First-principles data

Q: What does r2SCAN+rVV10 give for a shorted capacitor of polar (Pca21) Hf0.5Zr0.5O2 (001) between Cr(110) electrodes (8 cation planes thick, ordered alloy, bcc Cr strained to fit the film, abrupt single-domain model, polarization counted from cubic fluorite, polarized from bottom to top, with one O moved from the film's outermost layer into the electrode at the bottom interface, one per 79 Å², neutral cell) (remark: not checked against measurements; the electrode is strained by up to 5.4%)?
A: The distance from the emptied site to the nearest Zr (after relaxation) is 2.48 Å, the distance from the emptied site to the nearest O (after relaxation) is 2.58 Å, the distance from the emptied site to the nearest Hf (after relaxation) is 1.94 Å, the distance from the emptied site to the nearest Cr (after relaxation) is 1.65 Å, the distance from the moved O to the nearest O (after relaxation) is 2.62 Å and the distance from the moved O to the nearest Cr (after relaxation) is 1.88 Å.